{"formula": "HfF4(100)", "case": "reaction Hf* + 4 F* + Al(CH3)3(g) → Hf vacancy + HfF3(CH3)(g) + AlF(CH3)2(g) at a top Hf atom (originally bonded to 6 F), 1.52 nm² cell", "xc": "r2SCAN+rVV10", "remark": "this method missed its lab check on which materials etch", "energy of the overall reaction per atom removed [eV]": 3.75}
{"formula": "bulk solid GaF3", "sg": "R-3c", "case": "etch reaction GaF3(s) + 2 H(Me2amd)(g) → GaF(Me2amd)2(g) + 2 HF(g) (Me2amd = N,N'-dimethylacetamidinate)", "xc": "rev-vdW-DF2//r2SCAN+rVV10", "remark": "only r2SCAN+rVV10 has a lab check's verdict", "energy of the overall reaction per atom removed [eV]": 1.81}
{"formula": "clean (010) facet of β-Ga2O3", "case": "reaction Ga* + 3 H(Me2amd)(g) → Ga vacancy holding 3 H + Ga(Me2amd)3(g) (Me2amd = N,N'-dimethylacetamidinate) at a top Ga atom (originally bonded to 3 O), 1.37 nm² cell", "xc": "rev-vdW-DF2//r2SCAN+rVV10", "remark": "r2SCAN+rVV10 missed its lab check on which materials etch; the surface is metastable, as it has a lower form", "energy of the overall reaction per atom removed [eV]": -2.50}
{"formula": "fluorinated monoclinic ZrO2(-111) surface at a F coverage of 18.0 nm⁻²", "case": "reaction Zr* + 4 F* + 4 Zn(C2H5)2(g) → Zr vacancy + Zr(C2H5)4(g) + 4 ZnF(C2H5)(g) at a top Zr atom (originally bonded to already come out onto the surface, 6.4 Å from its site, and has 6 F), in a rebuilt form of the surface, 1.33 nm² cell", "xc": "rev-vdW-DF2//r2SCAN+rVV10", "remark": "r2SCAN+rVV10 missed its lab check on which materials etch; the surface has many rebuilt forms, and lower ones may exist; the surface is metastable, as it has a lower form", "energy of the overall reaction per atom removed [eV]": 7.03}
{"formula": "fluorinated monoclinic ZrO2(-111) surface at a F coverage of 18.0 nm⁻²", "case": "reaction Zr* + 4 F* + HCOOH(g) → Zr vacancy + ZrF3(HCOO)(g) + HF(g) at a top Zr atom (originally bonded to already come out onto the surface, 6.4 Å from its site, and has 6 F), in a rebuilt form of the surface, 1.33 nm² cell", "xc": "ωB97M-V//r2SCAN+rVV10", "remark": "r2SCAN+rVV10 missed its lab check on which materials etch; the surface has many rebuilt forms, and lower ones may exist; the surface is metastable, as it has a lower form", "energy of the overall reaction per atom removed [eV]": 2.74}
{"formula": "fluorinated monoclinic HfO2(-111), with 18.3 F per nm²", "case": "reaction Hf* + 4 F* + TMEDA(g) → Hf vacancy + HfF4(TMEDA)(g) (TMEDA = tetramethylethylenediamine) at a top Hf atom (originally bonded to already come out onto the surface, 6.3 Å from its site, and has 6 F), in a rebuilt form of the surface, 1.31 nm² cell", "xc": "rev-vdW-DF2//r2SCAN+rVV10", "remark": "not checked against measurements; the surface has many rebuilt forms, and lower ones may exist; the surface is metastable, as it has a lower form", "energy of the overall reaction per atom removed [eV]": 0.40}
{"formula": "YF3(010)", "case": "reaction Y* + 3 F* + 2 NH3(g) → Y vacancy + YF3(NH3)2(g) at a top Y atom (originally bonded to 8 F), 1.66 nm² cell", "xc": "r2SCAN+rVV10", "remark": "not checked against measurements", "energy of the overall reaction per atom removed [eV]": 4.14}
{"formula": "β-ZrF4 (-111) facet", "case": "reaction Zr* + 4 F* + Ga(NMe2)3(g) → Zr vacancy + ZrF3(NMe2)(g) + GaF(NMe2)2(g) at a top Zr atom (originally bonded to 6 F), 1.80 nm² cell", "xc": "r2SCAN+rVV10", "remark": "this method missed its lab check on which materials etch", "energy of the overall reaction per atom removed [eV]": 3.14}
{"formula": "NiF2(110)", "case": "reaction Ni* + 2 F* + CH4(g) → Ni vacancy + NiF(CH3)(g) + HF(g) at a top Ni atom (originally bonded to 5 F), 1.20 nm² cell", "xc": "rev-vdW-DF2//r2SCAN+rVV10", "remark": "r2SCAN+rVV10 missed its lab check on which materials etch", "energy of the overall reaction per atom removed [eV]": 5.37}
{"formula": "SnF4(001)", "case": "reaction Sn* + 4 F* + Al(CH3)3(g) → Sn vacancy + SnF3(CH3)(g) + AlF(CH3)2(g) at a top Sn atom (originally bonded to 6 F), 1.65 nm² cell", "xc": "HSE06-D3(BJ)//r2SCAN+rVV10", "remark": "r2SCAN+rVV10 missed its lab check on which materials etch", "energy of the overall reaction per atom removed [eV]": 2.16}
{"formula": "fluorinated (111)-oriented slab of bixbyite In2O3 with 3.4 × 10¹⁴ fluorine atoms per cm²", "case": "reaction In* + 3 F* + 3 Zn(C2H5)2(g) → In vacancy + In(C2H5)3(g) + 3 ZnF(C2H5)(g) at a top In atom (originally bonded to 3 O and 3 F), 1.78 nm² cell", "xc": "ωB97M-V//r2SCAN+rVV10", "remark": "r2SCAN+rVV10 missed its lab check on which materials etch", "energy of the overall reaction per atom removed [eV]": 5.59}
{"formula": "fluorinated bixbyite Y2O3(111), with 3.1 F per nm²", "case": "reaction Y* + 3 F* + 2 Al(CH3)3(g) → Y vacancy + YF(CH3)2(g) + 2 AlF(CH3)2(g) at a top Y atom (originally bonded to 3 O and 3 F), 1.94 nm² cell", "xc": "ωB97M-V//r2SCAN+rVV10", "remark": "r2SCAN+rVV10 missed its lab check on which materials etch", "energy of the overall reaction per atom removed [eV]": 10.20}
{"formula": "bulk MnCl2", "sg": "R-3m", "case": "etch reaction MnCl2(s) + Hacac(g) → MnCl(acac)(g) + HCl(g)", "xc": "rev-vdW-DF2//r2SCAN+rVV10", "remark": "only r2SCAN+rVV10 has a lab check's verdict", "energy of the overall reaction per atom removed [eV]": 1.80}
{"formula": "bulk solid MgO", "sg": "Fm-3m", "case": "etch reaction MgO(s) + 2 HCl(g) + 2 NH3(g) → MgCl2(NH3)2(g) + H2O(g)", "xc": "RPBE//r2SCAN+rVV10", "remark": "only r2SCAN+rVV10 has a lab check's verdict", "energy of the overall reaction per atom removed [eV]": -1.29}
{"formula": "bulk solid ZrF4", "sg": "C2/c", "case": "etch reaction ZrF4(s) + 2 H2(g) → ZrH2F2(g) + 2 HF(g)", "xc": "r2SCAN+rVV10", "energy of the overall reaction per atom removed [eV]": 7.22}
{"formula": "bare (0001) face of alpha-phase Al2O3", "case": "reaction Al* + 3 HCl(g) + PMe3(g) → Al vacancy holding 3 H + AlCl3(PMe3)(g) at a top Al atom (originally bonded to 3 O), 1.37 nm² cell", "xc": "ωB97M-V//r2SCAN+rVV10", "remark": "not checked against measurements", "energy of the overall reaction per atom removed [eV]": -2.80}